Calculated properties

Compound	Space group	System	experimental value	Method	Remark	Result
Y3ScO6 (yttrium scandium oxide)	No. 148	-	-	HSE06 hybrid DFT	-	minimum direct CB1–CB2 splitting near the CBM (HSE06, up to 5 eV) 0.25 eV
CrB-type SrSi	Cmcm	-	-	r²SCAN+rVV10	-	modulus of rigidity 34 GPa; modulus of elasticity in tension 83 GPa
As2Bi4Se3	No. 164	W substituting for Bi (W_Bi)	-	a hydrogen-like model (on r²SCAN+rVV10's band mass)	a hydrogen-like estimate	donor level below the CBM (HSE06) 0.00 eV; ionisation energy of the defect's deepest level with respect to the nearer band edge (HSE06) 0.01 eV
ε-NTa	No. 189	-	density = 14.1 g/cm³ (hexagonal, directly measured, not X-ray density)	GGA-PBEsol	-	mass per unit volume 14.44 g/cm3; decomposition energy ΔE_d (compound minus competing phases) -92 meV per atom; DOS at the Fermi level 0.09 per eV per atom
Sr7MgAl12O24Se2	R3m	(11-23) surface	-	r2SCAN meta-GGA	perhaps lowered by a distortion	surface energy 1.43 J m-2
Cu4CdP10	R3m	-	-	r2SCAN meta-GGA	-	average volume per atom 18.6 A^3/atom
As4CdMgSi2	No. 82	-	-	HSE06 hybrid DFT	-	calculated E_g 1.88 eV
CaSmAlO4	I4mm	-	-	r2SCAN meta-GGA	-	E_form -3.50 eV per atom